First-principles data

r2SCAN on HSE06 geometries gives a vacancy of B in h-BN (P63/mmc) (at the measured lattice, charge -1, spin 1, about D3h symmetry, nucleus: B with 3 N at 1.43 to 1.45 Å, 3.81 Å from the atom with the most spin, mean of 3 alike) (remark: in a test radical the isotropic part was over 25% off the all-electron value) a ¹¹B Fermi contact term A_iso of -0.97 MHz and an A_dip(¹¹B) (A∥ = A_iso + 2A_dip) of 0.27 MHz. HSE06 predicts that a B-for-C substitution (B_{C}) in 3C-silicon carbide (F-43m) (3C polytype, charge +1, spin 1, about C3v symmetry, nucleus: B with 4 Si at 1.93 to 2.02 Å, part of the defect and with the most spin) (remark: the ground state is unsure; in a test radical the isotropic part was over 25% off the all-electron value) has a ¹¹B Fermi contact term A_iso of 5.20 MHz and an A_dip(¹¹B) (A∥ = A_iso + 2A_dip) of -11.3 MHz.